DFT results

formula	symmetry	method	largest single-site spin moment (m_max) [μB]
Ti5MnSb2	I4/mcm, No. 140	GGA-PBE	0.960